Computed values

Q: What does r2SCAN+rVV10 give for C6H18Cl2N2O2Zn [P21]?
A: The electrons per atom (filled shells, N 2p) is 2.1, the band centre from the valence band top (filled shells, N 2p) is -6.22 eV, the electrons per atom (filled shells, H 1s) is 0.7, the band centre from the valence band top (filled shells, H 1s) is -5.04 eV, the electrons per atom (filled shells, Zn 3d) is 10 and the band centre from the valence band top (filled shells, Zn 3d) is -4.42 eV.

Q: What does r2SCAN+rVV10 give for FrTaSiS5 [P-1]?
A: The electrons per atom (filled shells, Ta 5d) is 3.5, the electrons per atom (filled shells, Si 3p) is 2.2, the electrons per atom (filled shells, S 3p) is 4.6 and the band centre from the valence band top (filled shells, S 3p) is -2.13 eV.

Task: estimate the r²SCAN result for LaRhO3 [Cmcm].
Answer: electrons per atom (filled shells, O 2p) 4.8 and band centre from the valence band top (filled shells, O 2p) -4.12 eV

Q: What does r²SCAN give for Mg7TiH16 [Fm-3m]?
A: The electrons per atom (filled shells, Ti 3d) is 3.1, the band centre from the Fermi level (filled shells, Ti 3d) is -2.29 eV, the electrons per atom (filled shells, H 1s) is 1.6 and the band centre from the Fermi level (filled shells, H 1s) is -5.39 eV.

Task: estimate the r²SCAN result for HfSn(PO4)2 [C2/m].
Answer: electrons per atom (filled shells, Hf 5d) 1.7, band centre from the valence band top (filled shells, Hf 5d) -4.85 eV, electrons per atom (filled shells, Sn 5s) 1.9, band centre from the valence band top (filled shells, Sn 5s) -3.34 eV, electrons per atom (filled shells, Sn 5p) 0.8 and band centre from the valence band top (filled shells, Sn 5p) -4.01 eV

Task: estimate the r2SCAN+rVV10 result for NpCl2F5 [P-1].
Answer: electrons per atom (filled shells, Np 6d) 1.2, band centre from the valence band top (filled shells, Np 6d) -5.63 eV, electrons per atom (filled shells, Np 5f) 3.5, band centre from the valence band top (filled shells, Np 5f) -2.70 eV, electrons per atom (filled shells, Cl 3p) 4.8 and band centre from the valence band top (filled shells, Cl 3p) -2.61 eV

Task: estimate the r²SCAN result for NiPd2Cu3 [P4/mmm].
Answer: electrons per atom (filled shells, Ni 3d) 8.9, band centre from the Fermi level (filled shells, Ni 3d) -1.66 eV, electrons per atom (filled shells, Pd 4d) 9.5, band centre from the Fermi level (filled shells, Pd 4d) -2.61 eV, electrons per atom (filled shells, Cu 3d) 9.8 and band centre from the Fermi level (filled shells, Cu 3d) -2.39 eV

Task: estimate the r²SCAN result for delafossite CuRhO2 [R-3m].
Answer: electrons per atom (filled shells, Cu 3d) 9.6, band centre from the valence band top (filled shells, Cu 3d) -1.86 eV, electrons per atom (filled shells, Rh 4d) 7.3, band centre from the valence band top (filled shells, Rh 4d) -2.49 eV, electrons per atom (filled shells, O 2p) 4.9 and band centre from the valence band top (filled shells, O 2p) -5.43 eV

Task: estimate the r²SCAN result for Y4AuO7 [C2/m].
Answer: electrons per atom (filled shells, Y 4d) 1.2, band centre from the Fermi level (filled shells, Y 4d) -5.07 eV, electrons per atom (filled shells, Au 5d) 9.1, band centre from the Fermi level (filled shells, Au 5d) -5.65 eV, electrons per atom (filled shells, O 2p) 4.9 and band centre from the Fermi level (filled shells, O 2p) -4.58 eV

Task: estimate the r2SCAN+U result for Ac2FeRhO6 [P21/c].
Answer: electrons per atom (filled shells, Ac 5f) 0.4, band centre from the valence band top (filled shells, Ac 5f) -3.53 eV, electrons per atom (filled shells, O 2p) 4.8 and band centre from the valence band top (filled shells, O 2p) -3.51 eV

Task: estimate the r2SCAN+rVV10 result for LiTl3Br4 [Pmn21].
Answer: electrons per atom (filled shells, Tl 6s) 1.9, band centre from the valence band top (filled shells, Tl 6s) -3.81 eV, electrons per atom (filled shells, Tl 6p) 0.9, electrons per atom (filled shells, Br 4p) 5.5 and band centre from the valence band top (filled shells, Br 4p) -1.81 eV

Q: What does r2SCAN+rVV10 give for RbBiPo2 [R-3m]?
A: The electrons per atom (filled shells, Rb 4p) is 6.0, the band centre from the valence band top (filled shells, Rb 4p) is -11.21 eV, the electrons per atom (filled shells, Bi 6s) is 2.0, the band centre from the valence band top (filled shells, Bi 6s) is -10.15 eV, the electrons per atom (filled shells, Bi 6p) is 2.6 and the band centre from the valence band top (filled shells, Bi 6p) is -2.60 eV.